Calculations on a (010)-oriented surface of CrZrTaC3 (chromium zirconium tantalum carbide) (No. 44) (slab thickness = 6.7 Å) with r2SCAN+rVV10 yield a net magnetization of 0.37 μB/atom.
With DFT (r2SCAN), we obtain for the (110) intermetallic CoPt2Ni surface (No. 25) (slab thickness = 6.5 Å) a net magnetization of 0.96 μB/atom.
Calculations on ScGa2CrO6 (scandium gallium chromium oxide) (No. 146) with AK13 yield a net magnetization of 0.30 μB/atom.
With DFT (r2SCAN), we obtain for a (10-10) film of LiTl2TiCl6 (lithium thallium titanium chloride) (thickness ≈ 12 Å, indices referred to the ordered cell, F substituted for the outermost Cl) a net magnetization of 0.10 μB/atom.
With DFT (PBEsol), we obtain for a (001) film of Ni8Ga2Sb (about 11 Å thick (on the ordered crystal's own axes), with Ru for the outermost Ni) a net magnetization of 0.15 μB/atom.
With DFT (r2SCAN), we obtain for a (010)-oriented surface of Mn2Rh3Ge (manganese rhodium germanide) (No. 65) (slab thickness = 19.2 Å) a net magnetization of 1.56 μB/atom.
Calculations on the (11-20) surface of Ru2Ni3Cu2 (R-3m) (6.5 Å film) with DFT (r2SCAN) yield a net magnetization of 0.35 μB/atom.
Calculations on the (10-10) surface of Co3Zn (R-3m) (5.8 Å film) with hybrid DFT (HSE06) yield a net magnetization of 1.43 μB/atom.
With DFT (PBEsol), we obtain for CuAg2Ni3O6 (copper silver nickel oxide) (No. 12) (remark: doubtful: it relaxed to a cell whose proportions differ from the given one's by over 8%) a net magnetization of 0.21 μB/atom.
With optPBE-vdW, we obtain for a (11-20)-oriented surface of SrNi2F6 (strontium nickel fluoride) (No. 162) (slab thickness = 10.4 Å) a net magnetization of 0.44 μB/atom.
Calculations on a (010)-oriented surface of IrIn2BiO8 (iridium indium bismuth oxide) (No. 65) (slab thickness = 10.4 Å) with DFT (r2SCAN) (remark: not the ground state) yield a net magnetization of 0.17 μB/atom.
With DFT (PBEsol), we obtain for the (101) intermetallic WFe5Al4 surface (No. 123) (slab thickness = 11.3 Å) a net magnetization of 0.36 μB/atom.